First-principles data

formula & symmetry & functional & result & lab value \\
\hline
KAgBi$_2$S$_4$ & R$\bar{3}$m, no. 166 & r2SCAN & density 5.83 g/cm³; energy above competing phases 11 meV/atom; cohesive energy 3.12 eV/atom & - \\
Lu3TlN & #221 & r2SCAN & density 12.24 g/cm³; energy above competing phases -45 meV/atom; cohesive energy 5.04 eV/atom; states at Fermi level 0.36 per eV per atom & - \\
Na2LiPO4 & I-42m & r2SCAN+rVV10 & density 2.56 g/cm³; cohesive energy 4.74 eV/atom & - \\
Zr3TiSb2 & P-4m2 & PBEsol & density 7.47 g/cm³; states at Fermi level 0.56 per eV per atom & - \\
Ti$_2$GeC MAX phase & P6$_3$/mmc, no. 194 & PBEsol & density 5.76 g/cm³; states at Fermi level 0.40 per eV per atom & density 5.68 g/cm³ (theoretical density from lattice parameters) \\
pyrite-type RhSe$_2$ & Pa$\bar{3}$, no. 205 & r2SCAN & density 7.83 g/cm³; energy above competing phases 62 meV/atom; cohesive energy 3.95 eV/atom; states at Fermi level 0.74 per eV per atom & density 8.03 g/cm³ (pyrite, powder, experimental density) \\
TcSi & Pm$\bar{3}$m, no. 221 & PBEsol & density 8.21 g/cm³; states at Fermi level 0.67 per eV per atom & TcSi (P213): density 7.848 g/cm³ (X-ray) \\
Na$_2$ThCl$_6$ & P$\bar{3}$1m, no. 162 & r2SCAN+rVV10 & density 3.31 g/cm³; energy above competing phases 26 meV/atom; cohesive energy 4.20 eV/atom & - \\
Na$_3$SrAu & Pmmn, no. 59 & r2SCAN+rVV10 & density 3.43 g/cm³; energy above competing phases 17 meV/atom; cohesive energy 2.13 eV/atom; states at Fermi level 0.50 per eV per atom & - \\
Sr$_2$MgMoN$_4$ & Pnma, no. 62 & PBEsol & density 4.89 g/cm³ & - \\
BaAuTeF & P4/nmm, no. 129 & r2SCAN+rVV10 & density 8.37 g/cm³; energy above competing phases 55 meV/atom; cohesive energy 4.45 eV/atom & - \\
HgScO2 & R-3m & r2SCAN+rVV10 & density 7.88 g/cm³; energy above competing phases 180 meV/atom; cohesive energy 5.04 eV/atom; states at Fermi level 0.38 per eV per atom & - \\
TlOCN & Ima2, no. 46 & rev-vdW-DF2 & density 5.77 g/cm³; energy above competing phases 96 meV/atom & - \\
Na$_2$H(OH) & Cm, no. 8 & r2SCAN & density 1.87 g/cm³; cohesive energy 2.90 eV/atom & - \\
KMoO$_2$N & Pbcm, no. 57 & r2SCAN+rVV10 & density 3.61 g/cm³; energy above competing phases 98 meV/atom; cohesive energy 5.15 eV/atom & - \\
Cs$_2$SnP$_2$ & C2/c, no. 15 & r2SCAN+rVV10 & density 4.09 g/cm³; energy above competing phases 9 meV/atom; cohesive energy 2.95 eV/atom & - \\